DFT results

PdAgZn14 (space group P4/mmm) / r2SCAN meta-GGA / E_f: -0.07 eV/atom
ScZrAl2 (space group Cmmm) / r2SCAN meta-GGA / E_f: -0.47 eV/atom
Ba2CdTeO6 (space group R-3) / r2SCAN meta-GGA / E_f: -2.17 eV/atom
Ti2CrNiIr2Al2 (space group P-4m2) / r2SCAN meta-GGA / E_f: -0.81 eV/atom
PrCr2Al20 (space group Fd-3m) / r2SCAN meta-GGA / E_f: -0.14 eV/atom
V2Mo4Ge3C3 (space group C2/c) / r2SCAN meta-GGA / E_f: -0.23 eV/atom
La3Rh3Te4 (space group I-43d) / r2SCAN meta-GGA / E_f: -1.28 eV/atom
C18H16N4Pt (space group C2/c) / r2SCAN+rVV10 / E_f: 0.01 eV/atom
Gd2AgAl3 (space group R-3m) / r2SCAN meta-GGA / E_f: -0.50 eV/atom
AgInZrBr6 (space group P-31c) / r2SCAN+rVV10 / E_f: -1.12 eV/atom
CrV2O6 (space group C2) / r2SCAN+U / E_f: -2.34 eV/atom
Tl4La3PuS8 (space group R-3m) / r2SCAN+rVV10 / E_f: -1.68 eV/atom
Ca4Ni3In16 (space group P4/mmm) / r2SCAN meta-GGA / E_f: -0.35 eV/atom
Mg5PtIn (space group P4/mmm) / r2SCAN meta-GGA / E_f: -0.41 eV/atom
BaSr3Au (space group Pm-3m) / r2SCAN meta-GGA / E_f: -0.36 eV/atom
MgHfSb (space group P4/nmm) / r2SCAN meta-GGA / E_f: -0.52 eV/atom
ScZrCoPt (space group F-43m) / r2SCAN meta-GGA / E_f: -0.75 eV/atom
La6As2P3S (space group C2/m) / r2SCAN+rVV10 / E_f: -1.96 eV/atom
C13H15N2O5PS (space group P-1) / r2SCAN+rVV10 / E_f: -0.31 eV/atom
PbCo3(CO3)4 (space group R32) / r2SCAN+U / E_f: -1.50 eV/atom
TlCeP2S7 (space group P2_1/c) / r2SCAN+rVV10 / E_f: -0.90 eV/atom
La8PdGe2 (space group C2/m) / r2SCAN meta-GGA / E_f: -0.51 eV/atom
La2US5 (space group Pnma) / r2SCAN meta-GGA / E_f: -2.31 eV/atom
La4Rh6O19 (space group I23) / r2SCAN meta-GGA / E_f: -1.91 eV/atom
Y2Pd12Sn7 (space group P-3) / r2SCAN meta-GGA / E_f: -0.62 eV/atom
Ca2Mn2O2SeS (space group Cm) / r2SCAN meta-GGA / E_f: -2.16 eV/atom
Mn3Co5 (space group Cmmm) / r2SCAN meta-GGA / E_f: -0.14 eV/atom
Ca2GeN2 (space group Cmce) / r2SCAN meta-GGA / E_f: -0.96 eV/atom
Sr3Ga3Al (space group C2/m) / r2SCAN meta-GGA / E_f: -0.46 eV/atom
Sc4ZnSnO (space group Cmcm) / r2SCAN meta-GGA / E_f: -1.25 eV/atom
Rh2SnP (space group Pmmn) / r2SCAN meta-GGA / E_f: -0.67 eV/atom
MoFe4Al3 (space group P4/mmm) / r2SCAN meta-GGA / E_f: -0.14 eV/atom